DFT results

Within r²SCAN+rVV10, the band of the O-H stretch of OH bonded to Si (one mode per cell) at the reacting site before the step O-SiH2I* + H2O → O-SiH2(OH)* + HI (earlier: SiH2I2 binds at O-H and loses I as HI) on α-cristobalite SiO2(101) with 4.9 single silanols per nm² (1.6 nm² cell) (remark: such values missed their lab check in r2SCAN+rVV10) is found to have a harmonic wavenumber of 3838 cm-1, an anharmonic wavenumber (Morse estimate) of 3653 cm-1 and a harmonic wavenumber with D in place of H of 2795 cm-1.